Calculations on the etch step (*Ge)(*GeH)2Ge• + FNO(g) → (*Ge)(*GeH)2GeF + NO(g) (the dangling bond taking F from FNO) on Ge(110), with one H on each top Ge atom (1.36 nm² cell) with r2SCAN+rVV10 yield a Ge–F distance of the newly created bond at the product geometry of 1.78 Å.